According to HSE06, interstitial oxygen near the interface between amorphous Al2O3 and the underlying amorphous InGaZn4O7 (4.3 Å into the amorphous InGaZn4O7 from interface 1, bonded to 1 Ga + 1 In + 2 Zn at charge 0, bonded to 2 Al + 1 In + 1 Zn at charge -2) (remark: one site in one model; its depth differs with its charge; this method missed its lab check) has a 17O isotropic hyperfine interaction at the main spin-bearing atom, charge state -1 of -60.7 MHz.